Simulation summary

compound & space group & system & method & remark & result \\
\hline
Si (silicon) & Fd-3m, No. 227 & Cl on an interstitial site at the Shockley partial with a 30° angle between Burgers vector and dislocation line, Burgers vector 1/6⟨112⟩, line along ⟨110⟩, glide plane (111), core structure: glide set, with its core atoms paired along the line, one defect per 15.4 Å of line & dielectric-dependent r2SCAN hybrid on r2SCAN geometries & the same calculation in r2SCAN missed its lab check & defect–dislocation binding energy at midgap EF, q = -1 at the core and q = +1 in the bulk, positive for attraction 2.16 eV \\
SiC (silicon carbide) & P63mc, No. 186 & interstitial hydrogen at an a-type threading edge dislocation (TED), 4H stacking, [0001] line with b = 1/3⟨11-20⟩, glide on (1-100), lowest-energy reconstruction found for the core, single defect per 10.1 Å length of dislocation & HSE06 on r2SCAN geometries & the same calculation in r2SCAN missed its lab check in Si; may not be converged with the cell's size; a better reconstructed core would probably bind less & defect–dislocation binding energy at midgap EF, q = -1 at the core and q = +1 in the bulk, positive for attraction 3.67 eV; segregation energy to the dislocation for charge state +1, sign chosen so that positive means attraction 3.29 eV; segregation energy to the dislocation for charge state -1, sign chosen so that positive means attraction 4.08 eV \\